Calculated properties

hexagonal BN, complex formed by carbon on the boron site and a nitrogen-on-boron antisite defect, at the measured lattice, charge 0, spin 1/2, about C1 symmetry, nucleus: N with 1 N at 1.40 Å and 2 B at 1.43 to 1.47 Å, 1.4 Å from the atom with the most spin by HSE06 hybrid DFT → principal ¹⁴N hyperfine value (smallest in size) 1.67 MHz, principal ¹⁴N hyperfine value (middle in size) -5.67 MHz, principal ¹⁴N hyperfine value (largest in size) -6.59 MHz, core-polarization part of the isotropic ¹⁴N hyperfine coupling -1.63 MHz
OH-terminated α-cristobalite SiO2(101) with 4.9 OH nm⁻² as single silanols, reaction Mg-O-H* + InMe3 → Mg-O-InMe2* + CH4 (next cycle's ligand exchange; following O-H* + MgCp2 → O-Mg(C5H5)* + CpH and then O-Mg(C5H5)* + H2O → O-Mg(OH)* + CpH; the grafted Mg is bonded to two O and one OH of the surface), 1.63 nm² cell by r²SCAN+rVV10 (remark: the reference surface relaxed to a lower form; the starting fragment isn't quite the equation's) → calculated gap of the thin slab with its surface states (before the step) 5.73 eV, calculated gap of the thin slab with its surface states (at the transition state) 5.02 eV, calculated gap of the thin slab with its surface states (after the step, with any gaseous product gone) 4.97 eV
trigonal Ta2N (#162), cadmium on the tantalum site by PBEsol on r²SCAN geometries (remark: not checked against measurements) → solution energy (against bulk Cd and bulk Ta) 3.34 eV
amorphous Ga2O3, O atom (bonded to 3 Ga; 2.77 Å from the defect) at an O vacancy with one H 2.1 Å away (charge -1; as H on metal; the missing O was bonded to 3 Ga; the metals nearest to the vacant site are Ga at 1.4 Å, Ga at 1.6 Å, Ga at 2.2 Å, Ga at 3.2 Å and Ga at 3.6 Å) by LAK on r²SCAN geometries (remark: such values missed their lab check; a learned potential made the glass; metals trap two of the electrons; the sign means little, as η is near 1) → quadrupole coupling C_Q of ¹⁷O -5.33 MHz